First-principles data

When Sr7In3O2 (#65) is calculated with r²SCAN, the energy given off on taking up solid Al is 0.37 eV per Al atom and the mass that the first step takes up as Al is 6.8 %.
We ran r²SCAN on orthorhombic NiSi (#62) and found that its energy given off on taking up solid Al is 0.70 eV per Al atom and its mass that the first step takes up as Al is 15.5 %.